First-principles data

HSE06 gives Li<sub>2</sub>ZnGa<sub>2</sub>O<sub>5</sub> (Cm) a computed band gap of 2.89 eV.